Computed values

We ran r2SCAN on H interstitial in low-density amorphous InGaZnO4 (5.24 g/cm³) (q = -1, d(H–In) = 1.86 Å, 2.09 Å, d_min(H···O) = 2.53 Å) (remark: a learned potential made the glass; this method's wavenumbers just missed their lab check) and found that its maximum harmonic vibrational wavenumber of H is 1431 cm-1 and its q_Bader(H) is -0.45 e.
When H_O (one H on an O site) in amorphous In-Ga-Zn oxide with In:Ga:Zn = 2:1:3 (q = -1, d(H–Zn) = 1.61, 1.96 Å, d(H–In) = 2.43 Å, nearest H···O = 2.45 Å) is calculated with r2SCAN (remark: a learned potential made the glass; this method's wavenumbers just missed their lab check), the maximum harmonic vibrational wavenumber of H is 1645 cm-1 and the q_Bader(H) is -0.46 e.
When an O vacancy holding one H in amorphous In-Zn oxide (In:Zn = 1:5) (charge -1, with H bonded to Zn at 1.73 Å, In at 1.82 Å, Zn at 2.16 Å, and 2.50 Å from the nearest O) is calculated with r2SCAN (remark: a learned potential made the glass; this method's wavenumbers just missed their lab check), the maximum harmonic vibrational wavenumber of H is 1452 cm-1 and the q_Bader(H) is -0.43 e.
We ran r2SCAN on an O vacancy holding one H in amorphous In-Zn oxide (In:Zn = 1:2) (charge -1, with H bonded to Zn at 1.61 Å, Zn at 1.87 Å, and 2.53 Å from the nearest O) (remark: a learned potential made the glass; this method's wavenumbers just missed their lab check) and found that its maximum harmonic vibrational wavenumber of H is 1572 cm-1 and its q_Bader(H) is -0.44 e.
We ran r2SCAN on hydrogen interstitial defect in amorphous In-Ga-Zn oxide of metal composition In:Ga:Zn = 5:1:6 (In-bound H in charge state -1, bond length 1.83 Å, min. H···O separation 2.46 Å) (remark: a learned potential made the glass; this method's wavenumbers just missed their lab check) and found that its maximum harmonic vibrational wavenumber of H is 1398 cm-1 and its q_Bader(H) is -0.44 e.
When hydrogen interstitial defect in amorphous In-Ga-Zn oxide of metal composition In:Ga:Zn = 2:1:2 (q = -1, d(H–In) = 1.83 Å, 2.03 Å, d_min(H···O) = 2.48 Å) is calculated with r2SCAN (remark: a learned potential made the glass; this method's wavenumbers just missed their lab check), the maximum harmonic vibrational wavenumber of H is 1427 cm-1 and the q_Bader(H) is -0.43 e.
We ran r2SCAN on interstitial H in amorphous Ga2O3 (charge -1, with H bonded to Ga at 1.54 Å, and 2.57 Å from the nearest O) (remark: a learned potential made the glass; this method's wavenumbers just missed their lab check) and found that its maximum harmonic vibrational wavenumber of H is 2025 cm-1 and its q_Bader(H) is -0.38 e.
When an O vacancy holding one H in amorphous In-Ga-Zn oxide (In:Ga:Zn = 1:3:2) (charge +1, with H bonded to Ga at 1.62 Å, Zn at 2.16 Å, Zn at 2.18 Å, and 2.56 Å from the nearest O) is calculated with r2SCAN (remark: a learned potential made the glass; this method's wavenumbers just missed their lab check), the maximum harmonic vibrational wavenumber of H is 1656 cm-1 and the q_Bader(H) is -0.47 e.